Calculated properties

- FeGeK2Te4 (I-42m), Cu(Fe) defect, substituted fraction x = 1/4: DFT (r2SCAN) net spin magnetization integrated over the cell 13 Bohr magnetons, largest atomic spin magnetic moment 3.572 Bohr magnetons
- Ga2Al5As7 (Cm), neutral As interstitial, 42-atom cell: DFT (LDA) net spin magnetization integrated over the cell 1 Bohr magnetons, largest atomic spin magnetic moment 0.447 Bohr magnetons
- NaBS2 (R-3c), As substituting for S (2-fold site), 1 in 24: TASK net spin magnetization integrated over the cell 0.996 Bohr magnetons, largest atomic spin magnetic moment 0.372 Bohr magnetons
- Cd3S2Te (P3m1), neutral Cd(Te) defect, supercell of 24 atoms: DFT (r2SCAN) (remark: doubtful) net spin magnetization integrated over the cell 0.000 Bohr magnetons